First-principles data

Compound  Space group  Functional  Result
LaCm3O4Cl4  Amm2  DFT (r2SCAN)  electron effective mass along a 1.2 mₑ; effective electron mass in the b direction 2.1 mₑ; electron m* (∥ c) 3.4 mₑ
AgPdCl6  C2/c  r2SCAN+rVV10  effective electron mass in the b direction 3.8 mₑ; effective mass mn* for electrons 9° away from [101] 19 mₑ
Sr3Er2UAs6  C2/m  r2SCAN+rVV10  effective electron mass in the b direction 17 mₑ; conduction-band effective mass at 2° from the a axis 21 mₑ; electron effective mass at 2° from c* 30 mₑ
NaInI4  P21/c  r2SCAN+rVV10  electron effective mass m* parallel to the reciprocal axis a* 0.77 mₑ; effective electron mass in the b direction 2.5 mₑ; electron m* (∥ c) 2.5 mₑ
SmSBr  Pmmn  r2SCAN+rVV10  electron effective mass along a 0.51 mₑ; electron m* (∥ c) 0.80 mₑ; effective electron mass in the b direction 2.5 mₑ
C20H16Cl6N4O4  P-1  r2SCAN+rVV10  conduction-band effective mass 12° off the ac-plane normal 1.8 mₑ; conduction-band effective mass at 6° from the a axis 2.7 mₑ
PH4Cl  P4/nmm  r2SCAN+rVV10  me* (∥ ab) 0.47 mₑ; electron m* (∥ c) 0.59 mₑ
C10H14CuO4  P21/c  r2SCAN+rVV10  effective electron mass in the b direction 31 mₑ
TiTaO4  Pc  r2SCAN+U  effective electron mass in the b direction 1.3 mₑ; effective mass mn* for electrons 2° away from [101] 1.6 mₑ; effective mass mn* for electrons 6° away from [10−1] 10 mₑ
Li2AgNp3S8  R3m  DFT (r2SCAN)  me* (∥ ab) 1.9 mₑ; electron m* (∥ c) 9.8 mₑ
C14H13IN2O3  P-1  r2SCAN+rVV10  effective electron mass at 19° to the a* axis 10 mₑ; conduction-band effective mass 11° off the ac-plane normal 13 mₑ; electron effective mass in a direction tilted 19 degrees from the c axis 21 mₑ
Sc4TiO4Se4  C2/m  DFT (r2SCAN)  effective electron mass in the b direction 0.11 mₑ; effective electron mass at 11° to the a* axis 0.66 mₑ; electron effective mass in a direction tilted 11 degrees from the c axis 5.8 mₑ